Computed values

Calculations on P vacancy in LaPS (space group Pnma) (in the growth that favours it most) with r2SCAN with HSE06 band edges (remark: further charges may be stable) yield a defect formation energy at the valence band maximum (q = -1) of 1.60 eV.
Calculations on a S-on-Cl substitution in rubidium cadmium chloride (space group Pnma) (4c position, (x, y, z) = (0.47, 0.25, 0.1), growth chemical potentials minimizing the defect's E_form) with r2SCAN+rVV10 with HSE06 band edges yield a defect formation energy at the valence band maximum (q = +3) of -1.54 eV, a defect formation energy at the valence band maximum (q = +2) of -0.66 eV, a defect formation energy at the valence band maximum (q = +1) of -0.21 eV, a defect formation energy at the valence band maximum (q = 0) of 1.40 eV and a defect formation energy at the valence band maximum (q = -1) of 3.39 eV.